Simulation summary

[DFT-r2SCAN] VAgAu4 (Pmmm): total magnetic moment per atom = 0.0 μB per atom
[DFT-r2SCAN] Na2SrIrO4 (I-4m2): total magnetic moment per atom = 0.0 μB per atom
[DFT-r2SCAN] tetragonal Mn5VNb4 (P4/mmm): total magnetic moment per atom = 0.0 μB per atom
[DFT-r2SCAN] K6NpO6 (R-3): total magnetic moment per atom = 0.1 μB per atom
[DFT-r2SCAN] cubic Cr4MnAgS8 (F-43m): total magnetic moment per atom = 1.1 μB per atom
[r2SCAN+rVV10] monoclinic ThMnNa2Se4 (P2/m): total magnetic moment per atom = 0.0 μB per atom
[r2SCAN+U] BiMnFeAmO6 (P21): total magnetic moment per atom = 0.1 μB per atom
[r2SCAN+rVV10] monoclinic Zr3Mn2Se8 (C2/m): total magnetic moment per atom = 0.0 μB per atom